{"formula": "hexagonal GaCo3Th2", "sg": "P6_3/mmc, #194", "xc": "r²SCAN", "max. atomic moment [Bohr magnetons]": 1.01, "saturation magnetisation μ_0M_s [T]": 0.06, "spin polarization ratio at the Fermi energy (absolute value) [%]": 9, "energy advantage of parallel spin alignment over the best alternative arrangement [meV per magnetic atom]": -9}
{"formula": "triclinic La7Se10", "sg": "P-1, #2", "xc": "r²SCAN", "calculated density [g cm⁻³]": 5.06, "decomposition energy (negative if stable) [meV atom⁻¹]": 80, "cohesive energy per atom [eV/atom]": 5.36, "density of states at the Fermi energy [per eV per atom]": 0.34}